Simulation summary

triclinic C10H14N3NaO5S (#2) by r2SCAN+rVV10 => theoretical E_g^dir 2.77 eV
hexagonal GaFe3Zr3Ge2 (#189) by r2SCAN => distance between the nearest iron and gallium atoms 2.50 Å, distance between the nearest iron and germanium atoms 2.60 Å, distance between the nearest zirconium and germanium atoms 2.76 Å
tetragonal Sn4AgRh3Sr2 (#115) by r2SCAN => D(E_F) 0.57 per eV per atom
trigonal TlCsSeO3 (#164) by r2SCAN => Se 4p orbital occupancy per atom 2.2, selenium 4p band centre (filled states only, valence band top at zero) -4.89 eV, O 2p orbital occupancy per atom 4.9, oxygen 2p band centre (filled states only, valence band top at zero) -2.57 eV
trigonal Ce2CmO6 (#164) by r2SCAN => imaginary part of the interband dielectric function at 3 eV 7.0, imaginary part of the interband dielectric function at 5 eV 3.4
cubic AlMnCrV (#216) by r2SCAN => d(log moment)/d(log volume) 1.73, bulk modulus −V(∂P/∂V) 131 GPa
tetragonal PdRhV2 (#123) by r2SCAN => Bader volume averaged over V sites 10.3 Å³, Bader volume averaged over Rh sites 17.1 Å³, Bader volume averaged over Pd sites 17.6 Å³
orthorhombic ZnCuKF6 (#74) by HSE06 => theoretical E_g^dir 2.71 eV
monoclinic NbAs2 (niobium diarsenide) (#12) by r2SCAN => elastic tensor component C44 122 GPa, elastic tensor component C55 93.2 GPa, elastic tensor component C66 83.9 GPa, elastic tensor component C15 1.3 GPa, elastic tensor component C25 13.8 GPa, elastic tensor component C35 -3.8 GPa
Cs2KUTe4 (P2/m) by r2SCAN+rVV10 => distance between the nearest uranium and tellurium atoms 2.92 Å, distance between the nearest potassium and tellurium atoms 3.43 Å, distance between the nearest cesium and tellurium atoms 3.69 Å
ZrFe (Cmcm) by r2SCAN => Bader volume averaged over Zr sites 16.0 Å³, Bader volume averaged over Fe sites 19.1 Å³
Ti8C4N3 (C2/m) by r2SCAN => average QTAIM charge of Ti 1.65 e, average QTAIM charge of C -1.95 e, average QTAIM charge of N -1.81 e